{"formula": "a-InGaZnO (In:Ga:Zn = 1:3:6)", "case": "Zn atom (neighbours O at 1.93, 1.98 and 2.00 Å; H at 1.62 Å; nearest metal Zn at 2.72 Å; 1.62 Å from the defect) at an O vacancy holding one H (charge -1; as H on metal; the missing O was bonded to 1 Ga and 3 Zn; nearest metals Zn at 1.9 Å, Zn at 2.0 Å, Ga at 2.1 Å, Zn at 2.7 Å and Ga at 2.8 Å)", "xc": "r²SCAN", "remark": "such values missed their lab check; a learned potential made the glass; metals trap two of the electrons, and in HSE06 such forms are almost never as stable as charge +1; the sign means little, as η is near 1", "⁶⁷Zn quadrupolar coupling constant C_Q [MHz]": -17.0, "asymmetry ηQ of the quadrupole coupling tensor": 0.93}
{"formula": "Ga-Zn-O in the amorphous phase (Ga:Zn at. ratio 1:5)", "case": "Zn atom (bonded to 3 O; to 5 O without the defect; 3.60 Å from the defect) at an O vacancy holding one H (charge +1; as H on metal; the missing O was bonded to 2 Ga and 1 Zn; nearest metals Ga at 1.7 Å, Zn at 2.0 Å, Ga at 2.9 Å, Zn at 3.1 Å and Ga at 3.4 Å)", "xc": "LAK on r2SCAN geometries", "remark": "such values missed their lab check; a learned potential made the glass; the sign means little, as η is near 1", "⁶⁷Zn quadrupolar coupling constant C_Q [MHz]": -45.8}
{"formula": "Ga-Zn-O in the amorphous phase (Ga:Zn at. ratio 1:1)", "case": "Zn atom (bonded to 4 O; 2.53 Å from the defect) at interstitial H (charge +1; as a hydroxyl; nearest metals Zn at 2.2 Å, Zn at 2.5 Å, Ga at 2.7 Å, Zn at 2.7 Å and Ga at 2.8 Å)", "xc": "r²SCAN", "remark": "such values missed their lab check; a learned potential made the glass; includes a lasting rearrangement of the glass", "⁶⁷Zn quadrupolar coupling constant C_Q [MHz]": 23.7, "asymmetry ηQ of the quadrupole coupling tensor": 0.80}
{"formula": "a-InGaZnO (In:Ga:Zn = 2:1:1)", "case": "Zn atom (bonded to 4 O; 3.54 Å from the defect) at an O vacancy (charge 0; the missing O was bonded to 3 In and 1 Zn; nearest metals Zn at 1.5 Å, In at 2.1 Å, In at 2.1 Å, In at 2.6 Å and In at 3.5 Å)", "xc": "r²SCAN", "remark": "such values missed their lab check; a learned potential made the glass; it may ionize in a larger cell; the sign means little, as η is near 1", "⁶⁷Zn quadrupolar coupling constant C_Q [MHz]": -14.8, "asymmetry ηQ of the quadrupole coupling tensor": 0.99}
{"formula": "In-Zn-O in the amorphous phase (In:Zn at. ratio 1:5)", "case": "Zn atom (bonded to 4 O; 3.93 Å from the defect) at an O vacancy (charge +2; the missing O was bonded to 4 Zn; nearest metals Zn at 2.0 Å, Zn at 2.1 Å, Zn at 2.3 Å, Zn at 2.5 Å and Zn at 3.3 Å)", "xc": "LAK on r2SCAN geometries", "remark": "such values missed their lab check; a learned potential made the glass; includes a lasting rearrangement of the glass", "⁶⁷Zn quadrupolar coupling constant C_Q [MHz]": -27.1}
{"formula": "amorphous In-Ga-Zn oxide (In:Ga:Zn = 5:1:6)", "case": "Zn atom (bonded to 5 O; 3.99 Å from the defect) at an O vacancy (charge +2; the missing O was bonded to 4 Zn; nearest metals Zn at 2.0 Å, Zn at 2.1 Å, Zn at 2.1 Å, Zn at 2.3 Å and Ga at 3.3 Å)", "xc": "HSE06 on r2SCAN geometries", "remark": "such values missed their lab check; a learned potential made the glass; the sign means little, as η is near 1", "⁶⁷Zn quadrupolar coupling constant C_Q [MHz]": -20.6}
{"formula": "Ga-Zn-O in the amorphous phase (Ga:Zn at. ratio 1:2)", "case": "Zn atom (bonded to 4 O; 3.76 Å from the defect) at an O vacancy (charge 0; the missing O was bonded to 1 Ga and 2 Zn; nearest metals Ga at 1.5 Å, Zn at 1.5 Å, Zn at 1.9 Å, Ga at 3.0 Å and Zn at 3.3 Å)", "xc": "LAK on r2SCAN geometries", "remark": "such values missed their lab check; a learned potential made the glass", "⁶⁷Zn quadrupolar coupling constant C_Q [MHz]": 14.4}
{"formula": "In-Zn-O in the amorphous phase (In:Zn at. ratio 1:3)", "case": "Zn atom (bonded to 4 O at 1.92 to 2.00 Å), defect-free, melt-quenched sample 6", "xc": "r²SCAN", "remark": "such values missed their lab check; a learned potential made the glass", "⁶⁷Zn quadrupolar coupling constant C_Q [MHz]": -16.0, "asymmetry ηQ of the quadrupole coupling tensor": 0.55}
{"formula": "In-Zn-O in the amorphous phase (In:Zn at. ratio 2:1)", "case": "Zn atom (bonded to 4 O; 3.39 Å from the defect) at an O vacancy holding one H (charge -1; as H on metal; the missing O was bonded to 4 In; nearest metals In at 1.7 Å, In at 2.4 Å, In at 2.5 Å, In at 2.5 Å and Zn at 2.8 Å)", "xc": "r²SCAN", "remark": "such values missed their lab check; a learned potential made the glass; it may ionize in a larger cell; metals trap two of the electrons, and in HSE06 such forms are almost never as stable as charge +1; includes a lasting rearrangement of the glass; the sign means little, as η is near 1", "⁶⁷Zn quadrupolar coupling constant C_Q [MHz]": 10.3, "asymmetry ηQ of the quadrupole coupling tensor": 0.94}
{"formula": "In-Zn-O in the amorphous phase (In:Zn at. ratio 1:2)", "case": "Zn atom (bonded to 4 O; 2.63 Å from the defect) at interstitial H (charge +1; as a hydroxyl; nearest metals Zn at 2.3 Å, Zn at 2.4 Å, Zn at 2.6 Å, Zn at 2.6 Å and Zn at 2.6 Å)", "xc": "r²SCAN", "remark": "such values missed their lab check; a learned potential made the glass", "⁶⁷Zn quadrupolar coupling constant C_Q [MHz]": 20.7, "asymmetry ηQ of the quadrupole coupling tensor": 0.46}
{"formula": "amorphous Ga-Zn oxide (Ga:Zn = 2:1)", "case": "Zn atom (bonded to 4 O; to 3 O without the defect; 2.91 Å from the defect) at an O vacancy holding two H (charge 0; as two H on metals; the missing O was bonded to 2 Ga and 1 Zn; nearest metals Ga at 2.0 Å, Zn at 2.0 Å, Ga at 2.3 Å, Ga at 3.2 Å and Ga at 3.2 Å)", "xc": "LAK on r2SCAN geometries", "remark": "such values missed their lab check; a learned potential made the glass", "⁶⁷Zn quadrupolar coupling constant C_Q [MHz]": -9.1}
{"formula": "In-Zn-O in the amorphous phase (In:Zn at. ratio 1:1)", "case": "Zn atom (bonded to 3 O; to 4 O without the defect; 2.40 Å from the defect) at an O vacancy holding one H (charge +1; as H on metal; the missing O was bonded to 1 In and 2 Zn; nearest metals Zn at 1.8 Å, In at 2.1 Å, Zn at 2.4 Å, Zn at 3.4 Å and Zn at 3.5 Å)", "xc": "LAK on r2SCAN geometries", "remark": "such values missed their lab check; a learned potential made the glass; the structure isn't a minimum in HSE06", "⁶⁷Zn quadrupolar coupling constant C_Q [MHz]": 48.2}